Computed values

compound, space group, method, E_above_hull [meV atom⁻¹], atomisation energy per atom [eV/atom], density [g/cc]
C13H20Br2N4Ni, P-1, r²SCAN+rVV10, 164, 4.49, 1.93
SrYF5, P4/mmm, r²SCAN, 59, 5.82, 4.96